Calculated properties

compound, system, method, result
(111)-oriented silicon in which every top surface atom carries one H atom, "etch step (*Si)3SiI + HI(g) → (*Si)2SiI2 + *SiH (HI breaking the Si-Si back bond), 1.15 nm² surface cell", r²SCAN+rVV10, zero-point contribution to the activation barrier measured from the adsorbed reactant -0.01 eV; ZPE correction to the transition-state energy relative to the separated reactants 0.01 eV; ZPE correction to E_ads (before reaction) 0.02 eV; change in zero-point energy from the separated reactants to the product 0.07 eV
"F-covered α-cristobalite SiO2(101), 4.9 F per nm²", "ligand transfer F* + AlH(CH3)2 → H* + AlF(CH3)2, which hands H to a top Si atom (originally bonded to 3 O and 1 F), 1.63 nm² surface cell", r²SCAN+rVV10, "zero-point energy contribution to the activation energy from the adsorbed state 0.01 eV; zero-point energy correction to the transition-state energy, relative to the separated reactants 0.06 eV; zero-point energy correction to the pre-reaction adsorption energy 0.04 eV; zero-point vibrational energy correction to the overall reaction energy, separated reactants to separated products 0.05 eV"